Task: estimate the PBEsol+DMFT result for monoclinic Pt₄Ti₂HfSb₄ in C2.
Answer: maximum PM-phase persistent d-shell moment 0.054 μB and largest unscreened (instantaneous) d-shell local moment 1.580 μB

Q: What does PBEsol+DMFT give for B2 TiNi (at 16 GPa)?
A: The maximum PM-phase persistent d-shell moment is 0.200 μB, the largest unscreened (instantaneous) d-shell local moment is 1.650 μB and the m*/m_band is 1.270.

Q: What does PBEsol+DMFT give for cubic NiLiNa₂H₆ in Fm3̄m (at 9 GPa)?
A: The maximum PM-phase persistent d-shell moment is 0.125 μB, the largest unscreened (instantaneous) d-shell local moment is 0.997 μB and the m*/m_band is 1.148.

Task: estimate the PBEsol+DMFT result for 1T-palladium diselenide (+3.6% shear strain between [0001] and [1-100]).
Answer: maximum PM-phase persistent d-shell moment 0.044 μB, largest unscreened (instantaneous) d-shell local moment 0.959 μB and m*/m_band 1.036

Task: estimate the PBEsol+DMFT result for VF3 in C2/m.
Answer: maximum PM-phase persistent d-shell moment 1.964 μB and largest unscreened (instantaneous) d-shell local moment 2.082 μB

Q: What does PBEsol+DMFT give for monoclinic AlTi₂BaO₆ in Cm?
A: The maximum PM-phase persistent d-shell moment is 0.986 μB and the largest unscreened (instantaneous) d-shell local moment is 1.384 μB.

Task: estimate the PBEsol+DMFT result for tetragonal Ni₃Co₂ in I4/mmm.
Answer: maximum PM-phase persistent d-shell moment 1.030 μB, largest unscreened (instantaneous) d-shell local moment 1.670 μB and m*/m_band 2.399

Task: estimate the PBEsol+DMFT result for orthorhombic FeCr₃ in Cmcm.
Answer: maximum PM-phase persistent d-shell moment 1.514 μB and largest unscreened (instantaneous) d-shell local moment 2.207 μB

Q: What does PBEsol+DMFT give for orthorhombic MnTiTa in Imma?
A: The maximum PM-phase persistent d-shell moment is 0.316 μB, the largest unscreened (instantaneous) d-shell local moment is 2.025 μB and the m*/m_band is 1.256.

Q: What does PBEsol+DMFT give for tetragonal RuBaO₄ in I4₁/a (on the lattice of CaRuO4)?
A: The maximum PM-phase persistent d-shell moment is 1.223 μB and the largest unscreened (instantaneous) d-shell local moment is 1.924 μB.

Task: estimate the PBEsol+DMFT result for orthorhombic GaNiF₅ in Immm (on the lattice of ZnGaF5).
Answer: maximum PM-phase persistent d-shell moment 1.947 μB and largest unscreened (instantaneous) d-shell local moment 1.960 μB

Q: What does PBEsol+DMFT give for tetragonal NiZrGe₄ in P4/mmm (-2% biaxial strain in the (001) plane)?
A: The maximum PM-phase persistent d-shell moment is 0.014 μB, the largest unscreened (instantaneous) d-shell local moment is 0.977 μB and the m*/m_band is 1.029.

Q: What does PBEsol+DMFT give for trigonal diniobium carbide (Nb₂C) in P3̄m1 (+1.2% shear strain between [1-100] and [11-20])?
A: The maximum PM-phase persistent d-shell moment is 0.045 μB, the largest unscreened (instantaneous) d-shell local moment is 1.681 μB and the m*/m_band is 1.078.

Q: What does PBEsol+DMFT give for hexagonal GaCr₃C₂ in P6₃/mmc?
A: The maximum PM-phase persistent d-shell moment is 0.533 μB, the largest unscreened (instantaneous) d-shell local moment is 1.981 μB and the m*/m_band is 1.464.

Task: estimate the PBEsol+DMFT result for PbNiBiF in P4/nmm.
Answer: maximum PM-phase persistent d-shell moment 0.135 μB, largest unscreened (instantaneous) d-shell local moment 0.978 μB and m*/m_band 1.420

Task: estimate the PBEsol+DMFT result for hexagonal GaAlFe₆Si₄ in P6/mmm.
Answer: maximum PM-phase persistent d-shell moment 1.058 μB, largest unscreened (instantaneous) d-shell local moment 1.926 μB and m*/m_band 2.638

Task: estimate the PBEsol+DMFT result for rhombohedral PtSnTiSe₆ in R3 (at 1 GPa).
Answer: maximum PM-phase persistent d-shell moment 0.078 μB and largest unscreened (instantaneous) d-shell local moment 1.428 μB

Q: What does PBEsol+DMFT give for cubic Ni₃FeS₄ in P4̄3m (+3% biaxial strain in the (001) plane, other dimensions held)?
A: The maximum PM-phase persistent d-shell moment is 0.721 μB, the largest unscreened (instantaneous) d-shell local moment is 1.924 μB and the m*/m_band is 1.653.

Q: What does PBEsol+DMFT give for orthorhombic Al₅CuFeLa in Imm2?
A: The maximum PM-phase persistent d-shell moment is 0.517 μB, the largest unscreened (instantaneous) d-shell local moment is 1.739 μB and the m*/m_band is 1.369.

Q: What does PBEsol+DMFT give for orthorhombic Pt₂Co₃Mo₃ in Pmm2?
A: The maximum PM-phase persistent d-shell moment is 0.941 μB, the largest unscreened (instantaneous) d-shell local moment is 1.799 μB and the m*/m_band is 1.986.

Task: estimate the PBEsol+DMFT result for monoclinic V₂PtS₆ in C2/m (+1% uniaxial strain along [010]).
Answer: maximum PM-phase persistent d-shell moment 0.088 μB, largest unscreened (instantaneous) d-shell local moment 1.750 μB and m*/m_band 1.070

Task: estimate the PBEsol+DMFT result for tetragonal Pd₂FeMn in I4/mmm (remark: not the ground state).
Answer: maximum PM-phase persistent d-shell moment 4.004 μB and largest unscreened (instantaneous) d-shell local moment 4.087 μB

Q: What does PBEsol+DMFT give for VRuCoCd in P4mm?
A: The maximum PM-phase persistent d-shell moment is 0.285 μB, the largest unscreened (instantaneous) d-shell local moment is 1.783 μB and the m*/m_band is 1.460.

Q: What does PBEsol+DMFT give for tetragonal AgRu₈ in I4/mmm?
A: The maximum PM-phase persistent d-shell moment is 0.124 μB, the largest unscreened (instantaneous) d-shell local moment is 1.594 μB and the m*/m_band is 1.224.

Task: estimate the PBEsol+DMFT result for La2Cu2O5 in Pbam (+1.2% biaxial strain in the (001) plane).
Answer: maximum PM-phase persistent d-shell moment 0.779 μB and largest unscreened (instantaneous) d-shell local moment 0.920 μB

Task: estimate the PBEsol+DMFT result for orthorhombic molybdenum mononitride (MoN) in Pnma.
Answer: maximum PM-phase persistent d-shell moment 0.104 μB, largest unscreened (instantaneous) d-shell local moment 1.654 μB and m*/m_band 1.116

Task: estimate the PBEsol+DMFT result for double perovskite Ba2FeMoO6 in Fm-3m.
Answer: maximum PM-phase persistent d-shell moment 4.744 μB and largest unscreened (instantaneous) d-shell local moment 4.769 μB

Task: estimate the PBEsol+DMFT result for Mn2Pd4InAs in R-3m (on the lattice of Mn2Pd4InSb).
Answer: maximum PM-phase persistent d-shell moment 4.092 μB and largest unscreened (instantaneous) d-shell local moment 4.162 μB

Task: estimate the PBEsol+DMFT result for Ti4O5 in I4/m (+2% uniaxial strain along [001]).
Answer: maximum PM-phase persistent d-shell moment 0.180 μB, largest unscreened (instantaneous) d-shell local moment 1.436 μB and m*/m_band 1.383

Task: estimate the PBEsol+DMFT result for MnPt3 in P4/mmm (+1.6% biaxial strain in the (001) plane).
Answer: maximum PM-phase persistent d-shell moment 3.625 μB and largest unscreened (instantaneous) d-shell local moment 3.777 μB

Task: estimate the PBEsol+DMFT result for Ru3Ni in Imm2.
Answer: maximum PM-phase persistent d-shell moment 0.117 μB, largest unscreened (instantaneous) d-shell local moment 1.582 μB and m*/m_band 1.303

Q: What does PBEsol+DMFT give for orthorhombic Zn₂Ni₂SrBaGe₄ in C222?
A: The maximum PM-phase persistent d-shell moment is 0.089 μB, the largest unscreened (instantaneous) d-shell local moment is 0.974 μB and the m*/m_band is 1.216.